Task: estimate the ωB97M-V//ωB97X-D3(BJ) result for bond cleavage in isolated SnBr⁻ to give Sn + Br⁻ (remark: not checked against measurements; an atom's spin-orbit lowering may be too small).
Answer: reaction energy for dissociation at 0 K 1.42 eV

Q: What does r2SCAN give for an O atom (bonded to 1 In and 3 Zn; 2.56 Å from the defect) at interstitial H (charge +1; as a hydroxyl; nearest metals Zn at 2.2 Å, Zn at 2.3 Å, In at 2.7 Å, In at 2.8 Å and Zn at 2.9 Å) in amorphous In-Zn oxide (In:Zn = 1:3) (remark: not checked against measurements; a learned potential made the glass; without the cell's charged background, about 0.2 eV higher per unit of positive charge; with the core hole its sign may differ)?
A: The initial-state O 1s core-level shift (CLS) from the mean O binding energy in the defect-free film is 0.04 eV and the initial-state O 1s core-level binding energy shift relative to the same atom in the defect-free structure is 0.06 eV.

Q: What does r²SCAN+rVV10 give for the reaction RuO4 → RuO4* (between the inhibitors) at a full inhibitor layer of benzotriazole (bound by benzotriazole → C6H4N3* + ½ H2; 5.0 per nm²) on pristine (100) surface of TiN (1.78 nm² of surface per supercell) (remark: not checked against measurements; the top may be a constrained point on the way into the layer)?
A: The energy of the transition state with respect to the separated reactants is 2.01 eV.

Q: What does HSE06 on r²SCAN geometries give for an O vacancy holding one H (charge 0; as H on metal; the missing O was bonded to 2 Ga and 1 Zn; nearest metals Zn at 1.9 Å, Ga at 2.0 Å, Ga at 2.5 Å, Ga at 2.7 Å and Ga at 3.2 Å) in amorphous ternary oxide containing gallium and zinc in a mole ratio of 2 to 1 (remark: not checked against measurements; a learned potential made the glass; this form is never the stable one in HSE06)?
A: The In, Ga and H hyperfine-induced ESR width (SD of the full spectrum about its centre) is 132.6 mT, the standard deviation σ of the entire In, Ga and H hyperfine pattern in ESR after removing the nucleus with the largest contribution is 2.7 mT and the unpaired-spin participation ratio relative to the cell size (about 170 atoms) is 0.025.

Task: estimate the HSE06 result for Fe_{Si} in α-quartz SiO₂ (No. 154) (charge 0, spin 2, about C2 symmetry, nucleus: Fe with 4 O at 1.74 to 1.76 Å, part of the defect and with the most spin) (remark: transition-metal guests' couplings missed their lab check; the orbital term is left out, and may be large).
Answer: isotropic component of the ⁵⁷Fe A tensor -15.6 MHz and axial component T of the ⁵⁷Fe hyperfine tensor (A∥ = a_iso + 2T) 3.10 MHz

Q: What does r²SCAN molecular dynamics give for one impact of a neutral 15 eV He atom on uncovered W(100) substrate (normal incidence, impact parameters 1.87 Å to top-layer W and 0.60 Å to W at depth 1.5 Å, slab at 0 K, depth measured from the topmost host atom, positive inward) (remark: one trajectory, not a mean)?
A: The instantaneous separation r between the projectile and its nearest neighbour at 15.4 fs is 1.21 Å, the instantaneous separation r between the projectile and its nearest neighbour at 18 fs is 1.48 Å, the instantaneous separation r between the projectile and its nearest neighbour at 24.5 fs is 1.40 Å, the instantaneous separation r between the projectile and its nearest neighbour at 30.6 fs is 2.06 Å, the instantaneous separation r between the projectile and its nearest neighbour at 38.5 fs is 2.79 Å and the instantaneous separation r between the projectile and its nearest neighbour at 43.5 fs is 3.73 Å.

Q: What does HISS give for a C₃≡Si• centre near the nitrided SiO₂/4H-SiC interfaces on the polar faces (0.7 Å into the 4H-SiC from interface 1, the Si face, (0001), of 4H-SiC against nitrided SiO2, total charge 0, reaction: Si• + H2 → Si-H + H) (remark: one path at one site in one model; the end is hardly a minimum; the same calculation in HSE06 missed its lab check)?
A: The activation energy for the reverse reaction, Ea,r is 0.05 eV and the energy change of the reaction (products minus reactants) is 0.54 eV.

Q: What does ωB97M-V//ωB97X-D3(BJ) give for the unimolecular dissociation pathway RuCl₂(NH₂)⁻ → NH₂⁻ + RuCl₂ in vacuum (remark: not checked against measurements)?
A: The reaction energy for dissociation at 0 K is 4.17 eV.

Task: estimate the TASK on r²SCAN geometries result for H-doped SnO₂ (P42/mnm, 2.08% of O sites substituted, 1.1×10²¹ cm⁻³) (neutral dopants arranged periodically, fixed undoped r2SCAN cell, without spin-orbit interaction) (remark: not checked against measurements).
Answer: electron–dopant scattering potential (rms matrix element × cell volume) for states 0.65 Å⁻¹ apart and 1.50 eV from the band edge 210 eV Å³

Q: What does binary-encounter-Bethe (BEB) theory on Hartree-Fock orbitals with an ωB97M-V threshold give for gaseous SnCl2(thf) (name: dichloro(tetrahydrofuran)tin) (remark: not checked against measurements)?
A: The total electron-impact ionization cross section at 10 eV is 0.214 Å², the total electron-impact ionization cross section at 12 eV is 0.811 Å², the total electron-impact ionization cross section at 15 eV is 3.15 Å², the total electron-impact ionization cross section at 20 eV is 7.78 Å², the total electron-impact ionization cross section at 30 eV is 14.4 Å² and the total electron-impact ionization cross section at 50 eV is 19.9 Å².

Task: estimate the PBE0-D3(BJ)//ωB97X-D3(BJ) result for gaseous VO(OH)3 (name: trihydroxooxovanadium) (remark: not checked against measurements).
Answer: ionisation energy (vertical) 11.22 eV, adiabatic ionization potential 10.96 eV, vertical electron affinity EA_v 0.52 eV, AEA 1.49 eV and vertical detachment energy (VDE) of the anion 2.60 eV

Task: estimate the ωB97M-V//ωB97X-D3(BJ) result for the gas-phase dissociation SiF3(NHMe)⁻ → SiF3⁻ + NHMe (remark: not checked against measurements; the ion is at best metastable; a dipole-bound anion wouldn't show in this basis).
Answer: reaction energy for dissociation at 0 K 1.47 eV

Q: What does HSE06 give for La on Hf's site in monoclinic HfO2 (P21/c) (charge +2, spin 3/2, about C1 symmetry, nucleus: O with 2 Hf at 2.05 to 2.22 Å, 1 O at 2.31 Å and 1 La at 2.35 Å, 5.96 Å from the atom with the most spin, mean of 2 alike) (remark: a lower, rearranged state exists)?
A: The net p-electron spin within the atom's projector augmented-wave sphere is 0.432 electrons.

Task: estimate the ωB97M-V/SMD//B3LYP-D4 result for the oxidation of the Si–Ge bond in Si(GeH₃)(OH)₂-GeH₃ (a cluster model of SiGe) by aqueous H₂O₂ in the presence of F⁻ (+3 explicit H2O, [preassociated etchant] = 1 M, stepwise oxidation) (remark: this method missed its lab check; the vibrations don't confirm a saddle).
Answer: electronic energy of the second saddle point (Si-Ge breaking) relative to the separated-reactant asymptote -36.8 kJ mol⁻¹

Q: What does ωB97M(2)//PBE0-D3(BJ) give for the gas-phase reaction HfCp2Cl2 + HF → HfCpFCl2 + CpH (remark: not checked against measurements)?
A: The 298 K reaction enthalpy is -16.1 kJ mol⁻¹.

Q: What does HSE06//r²SCAN+rVV10 give for Si(100)-(2×1), with one H on each dimer atom, after replacing 6.8 H per nm² by I (1.18 nm² cell) (remark: r2SCAN+rVV10 missed its lab check on level shifts)?
A: The energy of the highest occupied electronic state in the slab's upper half, with the vacuum level at zero is -5.81 eV and the lowest empty level of the top half of the slab, measured from vacuum is -4.21 eV.

Task: estimate the PBE0-D3(BJ) on r²SCAN+rVV10 geometries result for the reaction Si-CH3 + HBr → Si-Br + CH4 of one molecule with one Si-CH3 bond in hydrogenated amorphous silicon carbonitride (a-SiCN:H, 39 at.% H, Si₃₆N₂₂C₂₈H₅₄ cell) (for one 1.87 Å Si–C bond selected for low transition-state energy, attacked Si coordinated by 1 N and 3 C, leaving C by 3 H and 1 Si, at 111°, 111° and 112° to the breaking bond) (remark: the same calculation in r2SCAN+rVV10 missed its lab check on reaction energies; the glass is a bond-switching model).
Answer: energy of reaction (referenced to the free gas and pristine glass, with the byproduct desorbed to the gas phase, negative when favorable) -1.36 eV

Q: What does ωB97X-D3(BJ) give for gaseous MoF5(OH)⁻ (doublet, anion of: pentafluoro(hydroxo)molybdenum)?
A: The widest F–Mo–O angle is 179 degrees.

Task: estimate the optB88-vdW//rev-vdW-DF2 result for the reaction 6 RuSi(s) + Si3H8(g) → 3 Ru2Si3(s) + 4 H2(g) (remark: not checked against measurements).
Answer: ΔE_rxn (electronic) -2.64 eV, reaction free energy at 200 °C with each gas at 1 bar -4.00 eV, reaction free energy at 300 °C with each gas at 1 bar -4.25 eV and reaction free energy at 400 °C with each gas at 1 bar -4.50 eV

Q: What does RPBE ΔSCF on r²SCAN+rVV10 geometries give for a Cl atom (bonded to Zr, and to Ir of the surface; one of 3 alike) of intact adsorbed ZrCl4 on adsorbate-free Ir (111) facet (adsorbed at a surface density of 0.98 × 10¹⁴ per cm²) (remark: its lab check passed, but had no case like this)?
A: The Cl 2p3/2 BE (vs. EF, one-point calibration to experiment) is 198.32 eV.

Q: What does rev-vdW-DF2//r²SCAN+rVV10 give for the reaction Hf(MeCp)2Me(OMe) → Hf(MeCp)2(OMe)* + Me* (Hf(MeCp)2Me(OMe) = methoxo(methyl)bis(methylcyclopentadienyl)hafnium) on bare (111) face of copper (1.48 nm² of surface per supercell) (remark: r2SCAN+rVV10 missed its lab check on barriers; from a constrained structure, not a true saddle)?
A: The surface reaction barrier starting from the adsorbed state is 0.59 eV and the energy of the transition state with respect to the separated reactants is -0.29 eV.

Q: What does DD-PBE0 on r²SCAN geometries give for an extra Ru atom in amorphous Al2SiO5 (mean over cells' lowest sites) (remark: not checked against measurements; a learned potential made the glass)?
A: The ε(3+/2+) − Ev is 2.55 eV, the ε(2+/+) − Ev is 3.92 eV, the ε(+/0) − Ev is 4.85 eV and the ε(0/−) − Ev is 5.72 eV.

Q: What does r²SCAN+rVV10 give for an adatom of S on free-standing monolayer 1T-ZrS2 (remark: one charge is never the lowest in HSE06 (negative U); such values missed their lab check)?
A: The ε(2+/+) − Ev is 0.09 eV, the Ec − ε(2+/+) is 1.44 eV, the (+2/+1) charge transition level relative to the vacuum level is -6.71 eV, the ε(+/0) − Ev is -0.09 eV, the Ec − ε(+/0) is 1.63 eV and the (+1/0) charge transition level relative to the vacuum level is -6.89 eV.

Task: estimate the r2SCAN result for CuAl₂-type Hf₂Si(101), Hf termination, smooth bare surface (slab cut with (Si) as the second layer, 0.38 Å beneath the top one, primitive surface mesh).
Answer: change in the topmost interlayer distance, relative to its unrelaxed value -56.6 %